Computed values

r²SCAN+rVV10 gives the (11-20) facet of NiPtHf2Si2 [R3m] (4.2 Å thick layer) a surface formation energy of 2.42 J/m².
r2SCAN predicts that Cu substituting for Ga in YRhInGa4 [P4/mmm] (1 in 16) has a density of states within about 0.4 eV of the Fermi energy of 0.286 states/eV per atom.
r2SCAN predicts that a neutral vanadium monovacancy (site 3 of 3) in ordered V3W0.5Mo0.5 [P4/mmm] (supercell of 32 atoms) has a density of states within about 0.4 eV of the Fermi energy of 1.242 states/eV per atom.
HSE06 gives the (100) facet of NiYLa2 [Pnma] (10.4 Å thick layer) a work function Φ of 2.85 eV.
WC predicts that the (11-20) surface of RbAlPH [P63mc] (9.9 Å film) (remark: doubtful: it includes the strain energy of another functional's geometry) has a surface formation energy of 0.57 J/m².
PBEsol predicts that In-site Zn (site 2 of 3) in ordered In0.375Ga0.625N [Cm] (1 of 6 replaced) has an energy of substitution of 1.07 eV.
HISS predicts that the (010) facet of Bi2Ba5O2 [C2/m] (8.3 Å thick layer) has a theoretical minimum direct band gap of 0.219 eV.
r²SCAN+rVV10 predicts that Zn2Ni3Zr [P-3m1] has a density of states within about 0.4 eV of the Fermi energy of 0.612 states/eV per atom.